Within HISS, substitutional carbon on the silicon site in the vicinity of the polar-face 4H-SiC/SiO2 interface (5.8 Å inside 4H-SiC from interface 1, where its Si face (0001) meets SiO2, site bonded to 4 C) (remark: one site in one model; the same calculation in HSE06 missed its lab check) is found to have a (+1/0) charge transition level above the VBM of 4H-SiC of 0.14 eV.